First-principles data

* bare W(110), reaction Hf(NMe2)4 → Hf(NMe2)3* + NMe2* (Hf(NMe2)4 = tetrakis(dimethylamido)hafnium) at a full inhibitor layer of butanethiol (bound by BuSH → C4H9* + S* + ½ H2; 2.7 per nm²), less one molecule per cell,, 1.48 nm² cell, gas at 10 Pa: transition-state theory on r²SCAN+rVV10 (remark: not checked against measurements; with estimated vibrations) log10 of the first-order pre-exponential factor for reaction of the adsorbed species in s⁻¹ at 250 °C 12.8, base-10 logarithm of the unimolecular rate constant from the adsorbed state in s⁻¹ at 250 °C 6.7
* amorphous HfO2 surface bearing 6.7 OH groups per nm², reaction EtOH → OEt* + H* (by O-H scission; EtOH = ethanol), 1.19 nm² surface unit cell, gas-phase pressure of 10 Pa: transition-state theory on HSE06-D3(BJ)//r²SCAN+rVV10 (remark: r2SCAN+rVV10 missed its lab check on sticking probabilities; one patch of a glass that a learned potential made; the product can fall back, so it assumes a further step that takes 1 s; with estimated vibrations) log10 of net reaction events per site per second at 150 °C, disregarding competing reactions -2.0, log10 of net reaction events per site per second at 250 °C, disregarding competing reactions -4.0, log10 of net reaction events per site per second at 350 °C, disregarding competing reactions -5.6, log10 of net reaction events per site per second at 450 °C, disregarding competing reactions -6.7
* amorphous multicomponent oxide with In, Ga and Zn cations in a mole ratio of 5:1:6, O atom (bonded to 2 In and 2 Zn; 3.01 Å from the defect) at an O vacancy holding one H (charge -1; as H on metal; the missing O was bonded to 1 In and 3 Zn; nearest metals Zn at 1.6 Å, Zn at 1.8 Å, In at 2.0 Å, Zn at 2.2 Å and Zn at 3.1 Å): HSE06 on r²SCAN geometries (remark: such values missed their lab check; a learned potential made the glass; it may ionize in a larger cell; metals trap two of the electrons, and in HSE06 such forms are almost never as stable as charge +1) ¹⁷O NMR quadrupolar coupling parameter C_Q 2.28 MHz
* BiBr3 in solid form, molecular solid crystallizing in P21/c, primitive cell containing 4 formula units: r²SCAN+rVV10//rev-vdW-DF2 (remark: the same calculation in rev-vdW-DF2 missed its lab check on differences between like compounds; the crystal's bond lengths may be wrong, to judge by measurements; the molecule's bonding changes as it leaves the crystal) sublimation energy at 0 K without ZPE 129.3 kJ mol⁻¹, enthalpy of sublimation at 298 K 124.4 kJ mol⁻¹
* a-InGaZnO4 obtained at a quenching rate of 3 K ps⁻¹, O atom (bonded to 2 Ga and 1 Zn at 1.81 to 1.94 Å), undefected host, quenched structure no. 2: r²SCAN with semicore states (remark: such values missed their lab check; a learned potential made the glass) ¹⁷O NMR quadrupolar coupling parameter C_Q 5.69 MHz
* interstitial H in amorphous In-Ga-Zn-O with an In:Ga:Zn atomic ratio of 2:3:1, model 3 (174 atoms/cell): r²SCAN + transition-state theory (remark: a learned potential made the glass; the activation energy is too high, to judge by measurements) log10 of the defect diffusion coefficient in cm²/s at 100 °C, with the Fermi level at the CBM and trapping at charge -1 -16.2, log10 of the defect diffusion coefficient in cm²/s at 200 °C, with the Fermi level at the CBM and trapping at charge -1 -13.3, log10 of the defect diffusion coefficient in cm²/s at 300 °C, with the Fermi level at the CBM and trapping at charge -1 -11.3, log10 of the defect diffusion coefficient in cm²/s at 400 °C, with the Fermi level at the CBM and trapping at charge -1 -10.0
* an 8-layer stack of MoSe2 in AbA BcB CaC AbA BcB CaC AbA BcB stacking, sites lettered from the bottom, anions in capitals: r²SCAN+rVV10 (remark: not checked against measurements) site-averaged electrostatic potential difference φ_2 − φ_1 (layers indexed bottom to top) -40.5 mV, interlayer charge transfer (electrons moving from layer 1 up to layer 2) 1.41 ×10¹² cm⁻², site-averaged electrostatic potential difference φ_3 − φ_2 (layers indexed bottom to top) -49.5 mV, interlayer charge transfer (electrons moving from layer 2 up to layer 3) 1.51 ×10¹² cm⁻², site-averaged electrostatic potential difference φ_4 − φ_3 (layers indexed bottom to top) -49.9 mV, interlayer charge transfer (electrons moving from layer 3 up to layer 4) 1.51 ×10¹² cm⁻²
* wz-AlN:Mg,Hf with 16.7% Mg and 16.7% Hf as percentages of all cation sites, (0001) film, biaxial strain ε = 0%, one quasi-random cation arrangement in an Al32Mg8Hf8N48 cell: r²SCAN+rVV10 (remark: this method missed its lab check) electromechanical coupling coefficient k_t² 18.6 %
* 6R-calcium disilicide in No. 166: HSE (remark: not checked against measurements) a-axis ρ₀λ figure of merit in the constant-mean-free-path approximation 41.0 ×10⁻¹⁶ Ω m², resistivity–mean free path product for transport along c, constant-λ approximation 82.5 ×10⁻¹⁶ Ω m², ρλ averaged over directions at constant λ 49.3 ×10⁻¹⁶ Ω m²
* native oxide of Co metal (wurtzite CoO(0001) model, 5.7 bridging OH groups per nm²), reaction Ru(tmm)(CO)3 → C7H5O3Ru* + H* (by C-H scission, and then H2O leaves to the gas, taking the surface's OH with it; Ru(tmm)(CO)3 = tricarbonyl(trimethylenemethane)ruthenium), 1.40 nm² surface unit cell, gas-phase pressure of 10 Pa: transition-state theory on r²SCAN+rVV10 (remark: this method missed its lab check on sticking probabilities; a lower path may exist; an upper limit; with estimated vibrations) log10 of net reaction events per site per second at 150 °C, disregarding competing reactions -9.8, log10 of net reaction events per site per second at 250 °C, disregarding competing reactions -7.4, log10 of net reaction events per site per second at 350 °C, disregarding competing reactions -5.7, log10 of net reaction events per site per second at 450 °C, disregarding competing reactions -4.5
* amorphous Al2O3 with 7.2 OH per nm², MoO2Cl2 adsorbed on a full inhibitor layer of CF3C2H4SH (bound by CF3C2H4SH + OH* → C3H4SF3* + H2O; 2.7 per nm²), 1.11 nm² cell, gas at 10 Pa: transition-state theory on HSE06-D3(BJ)//r²SCAN+rVV10 (remark: not checked against measurements; one patch of a glass that a learned potential made; the slab has a lower form; with estimated vibrations) log10 of the fractional coverage of physisorbed or chemisorbed intact molecules in equilibrium with the gas at 400 °C, not counting reactions -3.1
* interstitial O2 molecule in a-InZnO with In:Zn = 1:1, at a site beside a void where it rests at charge 0 as a triplet O2 molecule, with O bonded to In at 2.60 Å, and O bonded to Zn at 2.29 Å, Zn at 2.40 Å, Fermi level at the conduction band minimum, against O2 gas: HISS (remark: a learned potential made the glass; not checked against measurements, and a related check on crystals missed; without dispersion; one site in one model) defect formation energy, q = 0 1.97 eV, defect formation energy, q = -2 -0.07 eV